Calculated properties

According to r²SCAN+rVV10, the barium gallium bismuth phosphide Ba4Ga2Bi3P3 (Ama2) has an E_form of -0.86 eV atom⁻¹.